Computed values

| crystal | space group | functional | remark | theoretical min. direct gap [eV] |
|---|---|---|---|---|
| CsYTe3O8 | R-3, no. 148 | HSE06 hybrid DFT | - | 4.78 |
| Ba3Er2P4S16 | Pbcn | LAK | 4f levels left out | 2.99 |